DFT results

r2SCAN meta-GGA predicts that BaPt2P4 (space group Immm) has an e-ph coupling constant of 0.253 and a conduction-electron mean free path at 300 K of 15.17 nm.